Calculated properties

orthorhombic C2HCl5 [Pnma], +2.4% uniaxial strain along [001], other dimensions held by LDA → computed E_gap 4.47 eV
ScTaCoSi2 [C2/m] by GGA-PBEsol → cell volume per atom 14.5 Å^3/atom